Computed values

compound & method & remark & thermal conductivity (Allen-Feldman, 100 K) [W/m·K] & thermal conductivity (Allen-Feldman, 150 K) [W/m·K] & thermal conductivity (Allen-Feldman, 200 K) [W/m·K] & thermal conductivity (Allen-Feldman, 250 K) [W/m·K] & thermal conductivity (Allen-Feldman, 400 K) [W/m·K] & thermal conductivity (Allen-Feldman, 500 K) [W/m·K] \\
\hline
a-Si$_{0.38}$Al$_{0.33}$Hf$_{0.29}$O$_{x}$ & r2SCAN+rVV10 & a learned potential made the glass; this method failed its lab check; its conductivities tend to be low & 0.358 & 0.514 & 0.630 & 0.716 & 0.868 & 0.920 \\